Formula  Case  Theory  Remark  Result
single Hf atom on suspended single-layer GaSe with one V_Se in the top face  where it lands from above  r2SCAN+rVV10  this method missed its lab check  z − z_mid, with z_mid the mid-plane of the sheet 2.84 Å
V adatom on free-standing h-BN monolayer with one 90°-rotated bond (Stone-Wales defect)  at the transition state for passing through  r2SCAN+rVV10  the atom heals the defect  z − z_mid, with z_mid the mid-plane of the sheet 1.66 Å; electrons lost by V according to Bader charge analysis 0.64 e; Hirshfeld atomic spin moment, V 3.10 μB; total magnetisation 3 μB; nearest-neighbour V–N distance 2.16 Å; nearest-neighbour V–B distance 2.16 Å
one Ar atom on free-standing monolayer 1H-WS2 with a vacancy of one W and three of its S neighbours (cut from the upper face)  at the transition state for passing through  r2SCAN+rVV10  the defect has reconstructed, with an atom moved to another site  guest height above the sheet's central plane -0.39 Å; in-plane distance from the defect centre 0.49 Å; atoms-in-molecules (Bader) charge of the argon atom -0.07 e; nearest-neighbor distance from guest Ar to sheet S 2.84 Å; nearest-neighbor distance from guest Ar to sheet W 2.95 Å; hole widening, mean in-plane move of the nearest S atoms away from the penetrating species 0.61 Å
one P atom interacting with a free-standing 1H-WS2 monolayer containing one V_S on its top face  where it lands from below  r2SCAN+rVV10  -  guest height above the sheet's central plane -3.64 Å; atoms-in-molecules (Bader) charge of the phosphorus atom 0.28 e; site-projected magnetic moment of P inside its PAW sphere 0.38 μB; nearest-neighbor distance from guest P to sheet S 2.03 Å; largest shift in position of a sheet atom 0.05 Å; total magnetization 1 μB
one Nb atom on free-standing monolayer 1T-PtSe2 with one Pt vacancy  at the transition state for passing through  r2SCAN+rVV10  -  z − z_mid, with z_mid the mid-plane of the sheet 2.17 Å; electrons lost by Nb according to Bader charge analysis 1.37 e; Hirshfeld atomic spin moment, Nb 1.23 μB; total magnetisation 1 μB; nearest-neighbour Nb–Se distance 2.37 Å; nearest-neighbour Nb–Pt distance 2.49 Å